Computed values

AuSiAs [P2_13] by DFT-PBE => E_f -0.02 eV/atom
Cu2As3P [R-3] by DFT-r2SCAN => D_calc 6.31 g/cm³, E_hull (compound itself excluded from the hull) 172 meV per atom, atomization energy per atom 3.19 eV/atom, total density of states (TDOS) at EF 0.41 per eV per atom
CsIClF [P4mm] by DFT-r2SCAN => average volume per atom 34.8 Å³/atom
Zn2Al3Sb3Se2 [Imm2] by DFT-r2SCAN => ε∞ (r2SCAN) 8.78
VBr3 (vanadium(III) bromide) [R-3] by r2SCAN+rVV10 => D_calc 4.42 g/cm³, E_hull (compound itself excluded from the hull) -49 meV per atom, atomization energy per atom 3.51 eV/atom [observed: density = 4.2 g/cm³ (293 K, pyknometry), cohesive energy = 3.36 eV per atom (heats of formation)]
LaCuSb2 [P4/nmm] by r2SCAN+rVV10 => signed spin polarisation of the current (majority +, minority −) 0.0 %, vF (rms) 7.91 10⁵ m/s, minimum directional plasma frequency 1.50 eV, ρλ 21.0 10⁻¹⁶ Ω m², resistivity times electron mean free path along the axis where the product is smallest 15.1 10⁻¹⁶ Ω m², resistivity × electron MFP, worst axis 93.1 10⁻¹⁶ Ω m²
HgTeO4 [P2/c] by r2SCAN+rVV10 => D_calc 7.83 g/cm³, E_hull (compound itself excluded from the hull) 14 meV per atom, atomization energy per atom 3.32 eV/atom
CsCuSe [Cmcm] by DD-r2SCANH with spin-orbit coupling => DD-r²SCANH direct–fundamental gap difference Eg,dir − Eg 0.00 eV
alpha-PbO2-type calcium chloride by DFT-HSE06 => magnetic moment per atom 0.00 Bohr magnetons per atom
Lu3N2 [R-3m] by DFT-r2SCAN => E_f -1.59 eV/atom
TlSnF3 [P4/nmm] by r2SCAN+rVV10 => frequency of the softest optical mode at the Brillouin-zone center 21 cm⁻¹, top of the phonon spectrum at Γ with the LO–TO correction applied 434 cm⁻¹
PbP [Fm-3m] by DFT-r2SCAN => D_calc 8.24 g/cm³, atomization energy per atom 2.98 eV/atom, total density of states (TDOS) at EF 0.352 per eV per atom
PdAgCd2 [Fm-3m], wavelength: 633, thickness: 10 by DFT-PBEsol => CIE 1976 colour parameter b* 37, C* (CIE L*C*h) 38, flat-surface absorptance averaged over the solar spectrum 19 %, daylight transmittance at a film thickness of 10 nm 66 %, width of the hyperbolic energy window 0.00 eV, reflectance difference between polarizations at 633 nm 0 points
CdSb [Pbca] by r2SCAN+rVV10, averaged at 300 K => avg. mh* 0.23 m_e [observed: hole mass = 0.1 m_e (300 K)]
Zn2NF (zinc nitride fluoride) [Pna2_1] by r2SCAN+rVV10 => D_calc 5.21 g/cm³, E_hull (compound itself excluded from the hull) 14 meV per atom, atomization energy per atom 3.27 eV/atom
Na2PtH3 [Immm] by DFT-PBEsol => magnetic moment per atom 0.00 Bohr magnetons per atom